DFT results

When B on N's site in BN (F-43m) (charge 0, spin 1, about Cs symmetry, nucleus: N with 4 B at 1.54 to 1.58 Å, 2.57 Å from the atom with the most spin, mean of 2 alike) is calculated with DFT-HSE06 (remark: the ground state is unsure), the smallest-magnitude principal value of the ¹⁴N hyperfine tensor is 2.61 MHz, the ¹⁴N principal hyperfine coupling constant (middle by magnitude) is 3.04 MHz, the largest-magnitude principal value of the ¹⁴N hyperfine tensor is 7.34 MHz and the core polarisation term of the ¹⁴N isotropic HFCC is -1.37 MHz.

When the Ti_Si–P_Si pair in beta-silicon nitride (P6₃/m, No. 176) (charge 0, spin 1/2, about C1 symmetry, nucleus: N with 3 Si at 1.74 to 1.76 Å, 3.16 Å from the atom with the most spin) is calculated with DFT-HSE06, the smallest-magnitude principal value of the ¹⁴N hyperfine tensor is 4.66 MHz, the ¹⁴N principal hyperfine coupling constant (middle by magnitude) is 4.70 MHz, the largest-magnitude principal value of the ¹⁴N hyperfine tensor is 6.38 MHz and the core polarisation term of the ¹⁴N isotropic HFCC is -0.26 MHz.

We ran DFT-HSE06 on the Ca_Al–Be_Al pair in AlN (aluminum nitride) (charge -1, spin 1/2, about C1 symmetry, nucleus: N with 4 Al at 1.86 to 1.90 Å, 2.82 Å from the atom with the most spin) and found that its smallest-magnitude principal value of the ¹⁴N hyperfine tensor is 0.39 MHz, its ¹⁴N principal hyperfine coupling constant (middle by magnitude) is 0.39 MHz, its largest-magnitude principal value of the ¹⁴N hyperfine tensor is 5.74 MHz and its core polarisation term of the ¹⁴N isotropic HFCC is -1.59 MHz.

When B on Si's site next to N on O's site in HfSiO4 (I41/amd) (charge -1, spin 1/2, about Cs symmetry, nucleus: N with 1 B at 1.55 Å and 2 Hf at 2.18 to 2.24 Å, part of the defect and with the most spin) is calculated with DFT-HSE06, the smallest-magnitude principal value of the ¹⁴N hyperfine tensor is -13.9 MHz, the ¹⁴N principal hyperfine coupling constant (middle by magnitude) is -15.4 MHz, the largest-magnitude principal value of the ¹⁴N hyperfine tensor is 102 MHz and the core polarisation term of the ¹⁴N isotropic HFCC is -38.9 MHz.

We ran DFT-HSE06 on the Mg_Ga–B_Ga pair in GaN (gallium nitride) (charge 0, spin 1/2, about C1 symmetry, nucleus: N with 3 Ga at 1.93 to 1.94 Å, with the most spin) and found that its smallest-magnitude principal value of the ¹⁴N hyperfine tensor is -6.06 MHz, its ¹⁴N principal hyperfine coupling constant (middle by magnitude) is -6.13 MHz, its largest-magnitude principal value of the ¹⁴N hyperfine tensor is 108 MHz and its core polarisation term of the ¹⁴N isotropic HFCC is -38.6 MHz.